Al1 La2 O6 Sc1 in P21/c, no. 14 by r2SCAN shifted to the HSE06 gap -> RI at 589 nm (close to the ab-plane normal) 2.07, refractive index along the b axis at 589 nm 2.08, n(589 nm) at 5° from the a axis 2.11
Al1 Rb1 S4 Th1 in P21/m, no. 11 by r2SCAN+rVV10 shifted to the HSE06 gap -> refractive index n for 589 nm light polarised normal to (001) 2.25, refractive index along the b axis at 589 nm 2.34, refractive index at 589 nm for light polarized along a 2.37
As1 B1 Se4 in I-4, no. 82 by r2SCAN+rVV10 shifted to the HSE06 gap -> refractive index at 589 nm (E ⊥ c) 3.58, refractive index along the c axis at 589 nm 3.54
Nb1 O12 P3 Sn1 in R3c, no. 161 by r2SCAN shifted to the HSE06 gap -> refractive index at 589 nm (E ⊥ c) 1.74, refractive index along the c axis at 589 nm 1.73
zircon-type YAsO4 in I41/amd, no. 141 by r2SCAN shifted to the HSE06 gap -> refractive index at 589 nm (E ⊥ c) 1.78, refractive index along the c axis at 589 nm 1.87
Cs3 K2 Np1 O6 in C2/m, no. 12 by r2SCAN shifted to the HSE06 gap -> refractive index at 589 nm for light polarized along a 1.88, refractive index along the b axis at 589 nm 1.88, refractive index n for 589 nm light polarised normal to (001) 1.91
KBa2BiO5 in Immm by r2SCAN shifted to the HSE06 gap -> refractive index at 589 nm for light polarized along a 1.99, refractive index along the b axis at 589 nm 2.00, refractive index along the c axis at 589 nm 2.07
F11 Y1 Zr2 in Ibam, no. 72 by r2SCAN shifted to the HSE06 gap -> refractive index at 589 nm for light polarized along a 1.52, refractive index along the b axis at 589 nm 1.52, refractive index along the c axis at 589 nm 1.50
C11H13N3O9Zn in P-1 by r2SCAN+rVV10 shifted to the HSE06 gap -> n(589 nm) at 37° from the a axis 1.53, n(589 nm) at 54° from the a axis 1.79, 589 nm refractive index for polarization 34° off the c-axis 1.85
Br4 Cs1 O1 Pa1 in C2/m, no. 12 by r2SCAN shifted to the HSE06 gap + SOC -> refractive index along the b axis at 589 nm 1.84, refractive index at 589 nm nearly normal to the bc plane 1.95, 589 nm refractive index for polarization 9° off the c-axis 1.99
C13H9N3O4Se in P-1 by r2SCAN+rVV10 shifted to the HSE06 gap -> index of refraction at 589 nm for light polarized almost perpendicular to the ac-plane 1.58, n(589 nm) at 21° from the a axis 2.12, 589 nm refractive index for polarization 14° off the c-axis 2.36
Cr3 Fe2 O12 in P-1, no. 2 by r2SCAN+U shifted to the HSE06 gap -> 589 nm refractive index for polarization 27° off the c-axis 2.37, index of refraction at 589 nm along a principal axis tilted 26° from b 2.40, n(589 nm) at 32° from the a axis 2.42